Relaxed structures from a DFT study of the reaction O-Si(OEt)3* + H2O + H2O → O-Si(OH)(OEt)2* + EtOH + H2O (co-reactant's ligand exchange; following O-H* + Si(OEt)4 → O-Si(OEt)3* + EtOH; the grafted Si is bonded to one O of the surface) on α-cristobalite SiO2(101) with 4.9 single silanols per nm²

They can include metastable forms and reference structures, such as a clean host or a free molecule. Learned potentials proposed many of the starting structures, and made any amorphous part.

A slab (C4H26O67Si33), relaxed in r2SCAN+rVV10 with the first 40 atoms held:
130
Lattice="12.8567 0 0 -2.0524 12.6918 0 0 0 27.5" pbc="T T F"
H 7.08 2.814 6
H 3.353 5.987 6
H -0.375 9.16 6
H 8.755 12.333 6
H 1.73 0.184 6.474
H 10.859 3.357 6.474
H 7.132 6.53 6.474
H 3.405 9.703 6.474
O 5.86 1.102 7.332
O 2.133 4.275 7.332
O 11.262 7.448 7.332
O 7.535 10.621 7.332
Si 6.589 2.542 7.355
Si 2.862 5.715 7.355
Si -0.866 8.888 7.355
Si 8.264 12.061 7.355
Si 2.254 0.294 7.843
O 9.266 0.518 7.774
Si 11.383 3.467 7.843
O 5.539 3.691 7.774
Si 7.656 6.64 7.843
O 1.812 6.864 7.774
Si 3.929 9.813 7.843
O 10.942 10.037 7.774
O 0 2.816 7.898
O 9.129 5.989 7.898
O 5.402 9.162 7.898
O 1.675 12.335 7.898
Si 5.232 0.017 8.345
O 2.383 1.84 8.29
Si 1.505 3.19 8.345
O 11.512 5.013 8.29
Si 10.634 6.363 8.345
O 7.785 8.186 8.29
Si 6.907 9.536 8.345
O 4.058 11.358 8.29
O 7.806 2.577 8.414
O 4.078 5.75 8.414
O 0.351 8.923 8.414
O 9.48 12.096 8.414
Si 9.111 1.723 8.847
Si 1.646 8.064 8.849
Si 10.772 11.237 8.846
O 10.409 2.682 8.861
Si 5.377 4.891 8.858
O 6.679 5.847 8.863
O 2.953 9.016 8.867
O -0.773 12.183 8.868
O 5.268 0.617 9.848
O 1.544 3.834 9.821
O 10.689 7.018 9.815
O 6.912 10.146 9.841
O 8.967 1.153 10.346
O 1.42 7.486 10.342
O 10.49 10.662 10.326
O 5.192 4.328 10.362
O 0.203 2.079 11.227
O 9.226 5.331 11.177
Si 10.022 6.737 11.248
Si 4.656 0.347 11.319
Si 0.924 3.528 11.274
Si 6.308 9.924 11.32
O 1.819 11.617 11.28
O 5.515 8.508 11.353
O -0.141 4.686 11.643
O 9 7.928 11.604
O 3.63 1.541 11.681
O 5.325 11.144 11.691
Si 11.068 10.8 11.826
Si 9.481 1.388 11.865
Si 5.695 4.506 11.895
Si 1.928 7.631 11.868
O -0.322 10.127 11.854
O 3.406 7.015 12.027
O 10.946 0.757 12.112
O 7.182 3.908 12.09
O 9.605 2.958 12.229
Si 8.723 4.303 12.33
O 5.789 6.066 12.313
O 2.037 9.182 12.325
Si 1.169 10.545 12.296
O -1.616 12.344 12.265
Si 12.506 1.061 12.369
O 2.099 3.571 12.38
O 11.18 6.714 12.377
Si 4.919 7.425 12.4
O 7.504 9.926 12.407
O 5.805 0.345 12.454
O 8.415 0.665 12.818
Si 3.4 2.698 12.796
Si -0.373 5.837 12.757
O 0.91 6.822 12.832
Si 8.8 9.036 12.769
O 10.09 10.014 12.846
Si 5.15 12.292 12.835
O 4.686 3.682 12.854
O -0.105 1.736 13.832
O 8.923 5.022 13.784
O 1.127 11.188 13.774
O 4.908 8.044 13.91
H 0.814 1.735 14.142
O 3.003 2.061 14.231
H 9.814 4.961 14.155
O -0.733 5.159 14.193
H 8.67 7.345 14.217
O 8.515 8.297 14.188
H 5.755 8.311 14.284
O 5.165 11.713 14.329
H -0.355 4.292 14.376
H 3.52 1.338 14.636
H -0.477 8.695 14.558
H 4.467 11.106 14.642
H 3.207 9.314 15.017
O 3.163 10.238 15.286
H -1.052 10.997 15.332
Si 1.769 11.094 15.253
H 10.832 8.699 15.406
H 6.343 1.577 15.452
C -0.951 8.851 15.53
O 2.192 12.631 15.59
C -0.686 10.248 16.042
H 4.981 2.434 16.204
H -0.566 8.106 16.228
O 0.719 10.44 16.281
C 5.737 1.662 16.355
C 5.1 0.335 16.685
H 3.812 12.26 16.833
H -1.185 10.418 16.997
H 6.385 1.973 17.176
H 4.487 0.398 17.588

A slab (C4H26O67Si33), relaxed in r2SCAN+rVV10 with the first 40 atoms held:
130
Lattice="12.8567 0 0 -2.0524 12.6918 0 0 0 27.5" pbc="T T F"
H 7.08 2.814 6
H 3.353 5.987 6
H -0.375 9.16 6
H 8.755 12.333 6
H 1.73 0.184 6.474
H 10.859 3.357 6.474
H 7.132 6.53 6.474
H 3.405 9.703 6.474
O 5.86 1.102 7.332
O 2.133 4.275 7.332
O 11.262 7.448 7.332
O 7.535 10.621 7.332
Si 6.589 2.542 7.355
Si 2.862 5.715 7.355
Si -0.866 8.888 7.355
Si 8.264 12.061 7.355
Si 2.254 0.295 7.843
O 9.267 0.518 7.773
Si 11.383 3.467 7.843
O 5.539 3.691 7.773
Si 7.656 6.64 7.843
O 1.812 6.864 7.773
Si 3.929 9.813 7.843
O 10.941 10.037 7.773
O 0 2.816 7.898
O 9.129 5.989 7.898
O 5.402 9.162 7.898
O 1.675 12.335 7.898
Si 5.232 0.017 8.345
O 2.383 1.84 8.29
Si 1.505 3.19 8.345
O 11.512 5.013 8.29
Si 10.634 6.363 8.345
O 7.785 8.186 8.29
Si 6.907 9.536 8.345
O 4.058 11.358 8.29
O 7.806 2.577 8.414
O 4.078 5.75 8.414
O 0.351 8.923 8.414
O 9.481 12.096 8.414
Si 9.11 1.721 8.85
Si 10.772 11.237 8.846
O 10.408 2.681 8.861
Si 5.378 4.89 8.853
O 6.679 5.847 8.863
Si 1.651 8.066 8.855
O 2.952 9.022 8.865
O -0.773 12.184 8.867
O 5.245 0.616 9.85
O 1.532 3.848 9.812
O 10.678 7.013 9.818
O 6.918 10.174 9.827
O 5.194 4.294 10.344
O 10.496 10.665 10.329
O 8.961 1.152 10.351
O 1.467 7.506 10.363
O 0.166 2.12 11.231
O 9.206 5.345 11.201
Si 4.626 0.386 11.324
Si 0.891 3.569 11.257
Si 10.003 6.752 11.252
O 5.477 8.534 11.276
Si 6.275 9.946 11.287
O 1.762 11.672 11.328
O -0.167 4.739 11.607
O 8.986 7.953 11.594
O 5.287 11.164 11.648
O 3.623 1.605 11.674
Si 11.042 10.825 11.839
Si 9.454 1.385 11.878
Si 5.687 4.517 11.872
Si 1.936 7.68 11.904
O -0.35 10.154 11.919
O 10.924 0.772 12.141
O 7.163 3.908 12.114
O 3.414 7.086 12.144
O 9.574 2.956 12.239
O 5.804 6.089 12.208
Si 8.704 4.308 12.347
O 2.016 9.237 12.348
O -1.641 12.376 12.257
O 5.787 0.375 12.448
Si 12.484 1.094 12.373
O 2.067 3.634 12.358
O 11.158 6.747 12.386
Si 4.967 7.459 12.38
O 7.459 9.943 12.388
Si 1.137 10.59 12.351
Si -0.386 5.872 12.744
O 8.391 0.643 12.827
Si 3.368 2.766 12.78
O 0.893 6.859 12.835
Si 8.759 9.063 12.752
O 10.041 10.049 12.847
Si 5.111 12.283 12.817
O 4.654 3.749 12.851
O -0.104 1.771 13.833
O 8.916 5.014 13.806
O 1.092 11.237 13.832
O 5.167 8.061 13.874
H 0.827 1.811 14.106
O 2.944 2.142 14.211
H 9.819 4.971 14.151
O -0.738 5.16 14.168
H 8.683 7.397 14.243
H 6.075 8.245 14.151
O 8.425 8.323 14.164
H -0.376 4.28 14.319
O 5.097 11.658 14.295
H 3.501 1.447 14.627
H 4.41 11.049 14.616
H 6.475 1.746 14.988
H 3.012 8.371 15.084
Si 1.726 11.36 15.31
O 4.348 0.193 15.402
O 2.994 10.378 15.546
H 5.203 2.716 15.751
C 5.937 1.927 15.919
C 2.919 8.996 15.973
H -0.31 11.186 16.247
C 5.279 0.66 16.408
H 1.945 8.824 16.436
O 0.613 11.012 16.437
H 5.003 8.945 16.475
H 3.97 12.571 16.578
H 6.652 2.278 16.664
C 4.042 8.728 16.941
H 4.034 7.678 17.236
H 4.723 0.83 17.335
H 3.938 9.343 17.836
